* ordered PbZr0.5Ti0.5O3 (P4mm), -1% (001) biaxial strain: GGA-PBE energy relative to the unstrained cell 0.815 meV/atom, mean in-plane stress, positive in tension -0.866 GPa
* pyrochlore Cd2Ta2O7, +4.5% biaxial strain parallel to (110), zero out-of-plane strain: GGA-PBEsol energy relative to the unstrained cell 55.75 meV/atom, mean in-plane stress, positive in tension 14.48 GPa
* ordered Cd0.5Zn0.5S0.5Se0.5 (P3m1), +2% biaxial strain parallel to (0001), zero out-of-plane strain: GGA-PBE energy relative to the unstrained cell 6.550 meV/atom, mean in-plane stress, positive in tension 2.273 GPa
* TaCoAl10 (R-3), -0.8% (0001) biaxial strain: EAM (force field) (remark: doubtful: it relaxed to a cell whose proportions differ from the given one's by over 8%) energy relative to the unstrained cell 1.176 meV/atom, mean in-plane stress, positive in tension -1.467 GPa
* moissanite-6H (SiC), +4.5% biaxial strain parallel to (0001), zero out-of-plane strain: PET-OMAD-S+D3(BJ) (machine-learned potential) energy relative to the unstrained cell 69.74 meV/atom, mean in-plane stress, positive in tension 22.12 GPa
* CuNi2O4 (Fd-3m), +1.6% biaxial strain parallel to (001), zero out-of-plane strain: MACE-MPA-0 (machine-learned potential) energy relative to the unstrained cell 4.429 meV/atom, mean in-plane stress, positive in tension 4.250 GPa
* Li2NbBiO6 (R-3), +1.5% (0001) biaxial strain: SevenNet-0 (machine-learned potential) energy relative to the unstrained cell 2.862 meV/atom, mean in-plane stress, positive in tension 2.589 GPa
* Si2CN4 (Aea2), -2.4% (001) biaxial strain: GFN1-xTB (tight binding) energy relative to the unstrained cell 16.37 meV/atom, mean in-plane stress, positive in tension -7.508 GPa
* Hf2Mo2CN3 (P-6m2), +1.5% uniaxial strain parallel to [11-20]: PET-MAD-S 1.6 (machine-learned potential) energy relative to the unstrained cell 2.877 meV/atom, uniaxial stress, positive in tension 5.494 GPa
* ScGe2SbS5, ultrathin sheet, +1% equibiaxial in-plane strain: GGA-PBE energy relative to the unstrained cell 1.379 meV/atom, mean in-plane stress, positive in tension 1.796 N/m
* Ti6AlSiC4 (P-6m2), -1% uniaxial strain along [11-20]: PET-OMAD-S (machine-learned potential) energy relative to the unstrained cell 1.089 meV/atom, uniaxial stress, positive in tension -2.894 GPa
* Nb2Cr2CN (P4mm), -1.5% (001) biaxial strain: PET-OMAD-S (machine-learned potential) energy relative to the unstrained cell 9.632 meV/atom, mean in-plane stress, positive in tension -9.665 GPa